Calculated properties

PET-OMAD-S (machine-learned potential) run on tetragonal HfIrAu2 intermetallic in P4/mmm finished: formation energy = -0.47 eV/atom
r²SCAN run on tetragonal TaVW4Mo2 intermetallic in P-4m2 finished: density = 15.31 g/cm³, mean distance to the nearest neighbour = 2.724 Å, lattice constant a = 4.465 Å, lattice constant c = 6.308 Å, mean distance from the V site to its 8 nearest neighbours = 2.716 Å